First-principles data

monoclinic Au6 In2 Pd1 (space group C2/m, monoclinic) / PBEsol / energy of formation -0.20 eV per atom
SnC2N2O2 (space group P-1) / MACE-MPA-0 (machine-learned potential) (remark: doubtful: it includes the strain energy of another functional's geometry) / energy of formation -0.60 eV per atom
Li7Ni3 (space group C2/m) / r²SCAN / energy of formation 0.14 eV per atom
Ag2Ni (space group P-3m1) / RPA@PBEsol (remark: doubtful: it includes the strain energy of another functional's geometry) / energy of formation 0.22 eV per atom
hexagonal Ba3 O3 S4 Ta2 (space group P6₃, hexagonal) / r²SCAN / energy of formation -2.42 eV per atom
orthorhombic Al1 In4 P4 Sb1 (space group Imm2, orthorhombic) / r²SCAN / energy of formation -0.37 eV per atom
monoclinic Ag4 Ge2 Hg1 Te7 (space group Cc, monoclinic) / r²SCAN / energy of formation -0.11 eV per atom
orthorhombic Ir3 Nb4 Rh1 (space group Pmmm, orthorhombic) / PBEsol / energy of formation -0.51 eV per atom
CuZnS2 (space group P3m1) / SevenNet-l3i5 (machine-learned potential) / energy of formation -0.44 eV per atom
rhombohedral Hg1 Mg2 S4 Zn1 (space group R3m, rhombohedral) / MACE-MPA-0 (machine-learned potential) / energy of formation -0.93 eV per atom
hexagonal Cr1 Mo1 N4 V2 (space group P-6m2, hexagonal) / r²SCAN / energy of formation -0.86 eV per atom
H8P2ClF (space group F-43m) / RPA@r2SCAN / energy of formation -0.31 eV per atom
BaScAlO4 (space group Imma) / HSE06 / energy of formation -3.04 eV per atom
rhombohedral Co1 F6 Sn1 (space group R-3, rhombohedral) / r²SCAN / energy of formation -2.56 eV per atom
Co5Pd (space group P-3m1) / N12 / energy of formation 0.09 eV per atom
orthorhombic Hg3 La2 Pt3 (space group Amm2, orthorhombic) / MS2 (remark: doubtful: it includes the strain energy of another functional's geometry) / energy of formation -0.65 eV per atom
trigonal Hf1 S1 Se5 Sn2 (space group P3m1, trigonal) / LDA (remark: doubtful: it includes the strain energy of another functional's geometry) / energy of formation -0.71 eV per atom
rhombohedral Hf1 S6 Ta1 V1 (space group R-3, rhombohedral), 0% unlike-species pairs, R-3 ordering / rev-vdW-DF2 / energy of formation -1.27 eV per atom
tetragonal O4 Pt1 Zr1 (space group I4₁md, tetragonal) / r²SCAN / energy of formation -2.13 eV per atom
monoclinic Cd1 Hg3 Mg2 O6 (space group C2/m, monoclinic) / PBEsol / energy of formation -1.30 eV per atom
trigonal H6 Mg1 Sn1 (space group P312, trigonal) / PET-MAD-S 1.6 (machine-learned potential) / energy of formation 0.23 eV per atom
monoclinic C₂H₁₆Ga₉N (space group P2₁, monoclinic) / r2SCAN+D3(BJ) / energy of formation 0.14 eV per atom
Li2CaY3S6 (space group C2/m) / PET-OMat-S (machine-learned potential) / energy of formation -1.95 eV per atom
monoclinic Ca1 Se2 (space group C2/c, monoclinic) / MACE-MPA-0 (machine-learned potential) (remark: doubtful) / energy of formation -1.28 eV per atom